First-principles data

With r2SCAN + T-matrix and Boltzmann transport, we obtain for Zn substituting for Ga (Zn_Ga) in beta-Ga2O3 (C2/m) (tetrahedrally coordinated Ga site, charge state -1, free-carrier scattering neglected, defect concentration 1 × 10²⁰ cm⁻³) (remark: this method missed its lab check on dopants that give free carriers; the defect's scattering is probably a little low) an avg. phonon-defect relaxation rate 1/τ_def (f = 1.5 THz) of 0.37 ns⁻¹, an avg. phonon-defect relaxation rate 1/τ_def (f = 2 THz) of 1.5 ns⁻¹, an avg. phonon-defect relaxation rate 1/τ_def (f = 3 THz) of 8.4 ns⁻¹, an avg. phonon-defect relaxation rate 1/τ_def (f = 4 THz) of 25 ns⁻¹ and an avg. phonon-defect relaxation rate 1/τ_def (f = 6 THz) of 48 ns⁻¹.
With B2GP-PLYP-D3(BJ)//ωB97X-D3(BJ), we obtain for the reaction Nb(SiH3)F4(g) + e⁻ → NbF4⁺(g) + SiH3(g) + 2e⁻ (remark: not checked against measurements) a thermochemical onset at 0 K of 10.00 eV.
Calculations on gaseous Rh(NH2)(chd)⁻ (doublet, anion of: amido(1,3-cyclohexadiene)rhodium) with ωB97X-D3(BJ) yield a ZPVE of 4.005 eV.
Calculations on layered hexagonal (held flat) GaN with Ca on 8.33% of the cation sites and Ti on 8.33% of the cation sites (stress-free, one quasi-random Ga40Ca4Ti4N48 cell) with r2SCAN+rVV10 (remark: not checked against measurements) yield an energy above the wurtzite phase of 350.2 meV per formula unit.
With DFT (r2SCAN), we obtain for the Zn–vacancy pair moving on the Ti sublattice in TiN (path: the lowest for long-range travel) (remark: a rival form or path lies close; not checked against measurements) a lowest principal value of the elastic dipole difference, saddle point minus orientation-averaged ground state (positive = expansive) of 4.4 eV, an intermediate principal value of the saddle-point elastic dipole tensor relative to the orientation-averaged ground state (positive = expansive) of 10.1 eV and a highest principal value of the activation elastic dipole tensor (saddle point minus orientation-averaged ground state, positive for expansion) of 23.0 eV.
Calculations on the reaction SiH2I(a) → SiHI(a) + H(a) on IrSi(011), Si termination, b < a < c axis convention with harmonic transition-state theory on optB88-vdW//rev-vdW-DF2 (remark: the same calculation in rev-vdW-DF2 missed its lab check on barriers) yield a 200 °C forward rate constant, log10(k/s⁻¹) of 11.2, a 300 °C forward rate constant, log10(k/s⁻¹) of 11.6, a 400 °C forward rate constant, log10(k/s⁻¹) of 11.8 and a log10(k_rev/s⁻¹) at 300 °C, per site at unit coverages of 9.5.
With HSE06+rVV10 on r2SCAN+rVV10 geometries, we obtain for Ta adatom on free-standing single-layer 1H-MoS2 containing three empty S columns about one ring (remark: the same calculation in r2SCAN+rVV10 missed its lab check) an E_ads at the most favorable site, referenced to the isolated atom, positive for binding of 8.25 eV, a transition-state energy for penetration relative to the free atom of -5.91 eV, a ΔE_min (ref. adatom on pristine sheet) of -5.33 eV and an energy difference between the penetration transition state and an adatom on the pristine sheet, positive if the transition state is higher of -2.98 eV.
Calculations on gaseous Ga(NEtMe)2 (name: bis(ethylmethylamido)gallium) with ωB97X-D3(BJ) yield a Hirshfeld charge on Ga of 0.34 e, a least positive Hirshfeld charge on one ethylmethylamido ligand of -0.18 e, a most positive Hirshfeld charge on one ethylmethylamido ligand of -0.16 e, a Ga Hirshfeld spin population of 0.69, a lowest Hirshfeld spin population on one ethylmethylamido ligand of 0.14 and a highest Hirshfeld spin population on one ethylmethylamido ligand of 0.17.
With ωB97M-V//r2SCAN+rVV10, we obtain for the reaction SiMe2(NMe2)2 → SiMe2(NMe2)* + NMe2* (dissociative adsorption) on bare α-Al2O3 surface with (0001) orientation (in-plane supercell area 1.37 nm²) (remark: not checked against measurements) an adsorption energy of the reactant before it reacts (negative values mean binding) of -2.60 eV, an E(product) − E(separated reactants) of -2.74 eV and a reaction energy for the lowest-energy site found, from separated reactants to product of -3.09 eV.
With r2SCAN+rVV10, we obtain for the reaction SiH2(g) + NH2* → NH(SiH3)* (insertion in a surface bond) at a surface Ga atom on GaN(0001) surface with spectator H adatoms away from the reaction site (3/4 ML H, with an H-terminated Ga neighbour, 1.05 nm² supercell) (remark: the surface rearranged as it relaxed) a net charge of the reacting N atom from Bader analysis of the transition state of -1.54 e, a net charge of the reacting H atom from Bader analysis of the transition state of -0.06 e and a net charge of the reacting Si atom from Bader analysis of the transition state of 2.04 e.
Calculations on a complex of a Si-on-N antisite and Mg substituting for Si (Si_N–Mg_Si) in beta-Si3N4 (charge state -2, C1 symmetry, close to Cs) with PBEsol at r2SCAN's lattice (remark: further local modes may be missing) yield an interatomic distance d_Mg–N from the defect Mg, averaged over 3 adjacent N atoms of 1.915 angstrom.
With RPBE, we obtain for the Cu adatom on fcc Cu(311) (ideal cut) (remark: the same calculation in r2SCAN missed its lab check) a migration barrier along [0-11] of 0.28 eV, an overall activation energy of [0-11]-direction diffusion (formation and migration combined) of 0.46 eV, an activation energy for migration across [0-11] of 0.84 eV and an E_act for diffusion across [0-11] (formation energy + hopping barrier) of 1.02 eV.